Simulation summary

monoclinic FeTi$_{2}$Si$_{2}$ (C2/m) by PBEsol -> electronic density of states near the Fermi level (within about 0.2 eV) 0.559 states/eV per atom
Ti3GaC (Pm-3m), +3% biaxial strain in the (001) plane, other dimensions held by LDA -> electronic density of states near the Fermi level (within about 0.2 eV) 0.720 states/eV per atom
trigonal Ga$_{2}$AlN$_{2}$Sb (P3m1) by PBEsol -> electronic density of states near the Fermi level (within about 0.2 eV) 0.208 states/eV per atom
Ni3Se4 (R-3m) by r2SCAN+rVV10 -> electronic density of states near the Fermi level (within about 0.2 eV) 0.387 states/eV per atom